formula, space group, case, theory, result
ScCr2Si2, I4/mmm, -, r²SCAN, volume 15.7 Å³/atom
Mg5O3Se2, P-42m, -, r2SCAN+rVV10, volume 16.6 Å³/atom
Mn3Co4Al, Im-3m, (310) surface, r²SCAN, surface energy 2.35 J/m2
Mn2IrPt, Cmmm, -, r²SCAN, formation energy -0.58 eV/atom